DFT results

According to r2SCAN, an O atom (bonded to 3 In and 1 Ga; 2.79 Å from the defect) at an O vacancy holding two H (charge 0; as two H on metals; the missing O was bonded to 2 In and 1 Ga; nearest metals Ga at 1.9 Å, In at 2.0 Å, In at 2.1 Å, In at 3.4 Å and In at 3.8 Å) in a-InGaO (In:Ga = 2:1) (remark: such values missed their lab check; a learned potential made the glass; the structure isn't a minimum in HSE06; includes a lasting rearrangement of the glass; the sign means little, as η is near 1) has a ¹⁷O QCC (C_Q) of -2.89 MHz and an electric field gradient asymmetry parameter of 0.91.
According to HSE06 ΔSCF on r²SCAN geometries, the (C_O–Sr_Zr) defect complex in m-ZrO2 (charge 0, on the O site with 3 Zr at 2.05 to 2.16 Å, atom: C with 2 O at 1.46 to 1.57 Å, 3 Zr at 2.18 to 2.45 Å and 1 Sr at 2.76 Å, part of the defect) (remark: such values missed their lab check) has a C 1s BE shift referenced to the C_i defect with charge +4 of -6.77 eV.
At the r²SCAN+rVV10 level, a loss peak (mostly the umbrella of CH3 bonded to Si) in the infrared difference spectrum (after less before, reacting groups only, field normal to the surface, 20 cm-1 line width) of the step O-SiMe3* + Al2Me6 → O-Al2Me5* + SiMe4 (earlier: SiMe3(NMe2) binds at O-H and loses NMe2 as HNMe2) on Q³ α-cristobalite SiO2(101) surface (4.9 SiOH nm⁻²) (cell area 1.6 nm²) (remark: not checked against measurements; the product may have lower forms) shows an IR intensity loss per cell (equivalent single line of the same peak height) of 17 km/mol.
According to optB88-vdW on rev-vdW-DF2 geometries, an ordered monolayer of the thiol C12H23F3S (R-SH → RS* + H*, R = 12,12,12-trifluorododecyl, H* on a surface anion) on clean rutile SnO2 (110) surface (3.11 molecules/nm², 2 per cell) (remark: not checked against measurements; sensitive to the slab's thickness) has an average reaction energy per adsorbate (uncoated surface and gas as reference, negative = favourable) of -3.23 eV.
According to rev-vdW-DF2//r²SCAN+rVV10, the etch step *TaO + *Cl → TaOCl(g) (the Ta is an adatom, and takes Cl from the terrace) on Cl-covered Ta(110) (4.9 Cl atoms per nm² on the terrace) (1.23 nm² surface cell) (remark: not checked against measurements; its electronic state is in doubt) has a reaction energy to the adsorbed product in its lowest form found of -0.23 eV.
At the r²SCAN+rVV10//rev-vdW-DF2 level, the reaction TaH(NH3)Cp2* → Ta(NH3)Cp2* + H* on N-terminated ε-TaN(10-11) (remark: this method puts whole depositions too far uphill; an adsorbate's ring lies on the surface, and has nearly left its metal) shows a reaction energy E_rxn, non-interacting separate adsorbates of -0.95 eV.
At the r²SCAN+rVV10 level, the band of the Si-H stretch of SiH bonded to three Si (one mode per cell) at the reacting site before the step H* + H* → H2(g) (at the two atoms of one dimer (Si-H and Si-H)) on otherwise clean Si0.75Ge0.25(001)-2×1 (cell area 2.4 nm²) shows a band position (harmonic approximation) of 2169 cm⁻¹, an anharmonicity-corrected wavenumber (Morse model) of 2090 cm⁻¹ and a harmonic frequency with H replaced by D of 1561 cm⁻¹.
At the DD-PBE0 on HSE06 geometries level, the point defect Fe_Ga in monoclinic Ga2O3 (charge -1, spin 2, on the Ga site with 6 O at a mean 2.00 Å, about Cs symmetry, nucleus: Fe with 6 O at 2.01 to 2.22 Å, part of the defect and with the most spin) (remark: transition-metal guests' couplings missed their lab check; the orbital term is left out, and may be large) shows an isotropic component of the ⁵⁷Fe A tensor of -21.9 MHz and an iron-57 axial hyperfine constant (A∥ − A_iso)/2 of 5.71 MHz.
At the r2SCAN level, an As vacancy with added H near the interface of Al2O3 on As-terminated GaAs(001) (0.7 Å into the GaAs from interface 1, the upper As-terminated (001) face of GaAs against Al2O3) (remark: one site in one model; includes a wider rearrangement of the stack; the defect moves or rebonds away from this site; its depth differs with its charge; not checked against measurements) shows a reaction energy ΔE of passivation by atom exchange with H2 molecules, for a Fermi level in the middle of the GaAs band gap (ΔE < 0 if exothermic) of -0.68 eV.
At the r²SCAN+rVV10//rev-vdW-DF2 level, the reaction CoCp(CO)2* → Co(cyclo[CCHCHCHCH])(CO)2* + H* on Co/Si-terminated CoSi(100) precovered with 14.1 Si per nm² (surface cell area 1.56 nm²) (remark: the same calculation in rev-vdW-DF2 missed its lab check on clean surfaces' barriers; the barrier may be too high, as the path starts above the reactants' lowest state; the surface itself rearranges; the slab's lower magnetic state isn't used) shows an E_a,app (from the gas-phase reactant) of 0.07 eV.
According to r²SCAN+rVV10, an individual Mn adatom at the Ru(0001) B-step with triangular microfacets (remark: the program warned about an electronic state; the slab's magnetism may be an artefact) has an E(step foot) − E(terrace) of -0.509 eV.
At the r²SCAN+rVV10 on r²SCAN geometries level, an extra Ge atom in phosphosilicate glass with one P to eight Si (averaged over cells with only the lowest-energy site of each counted) (remark: not checked against measurements; the glass is a bond-switching model; inside a band) shows a transition level ε(3+/2+) measured from the VBM of -1.18 eV.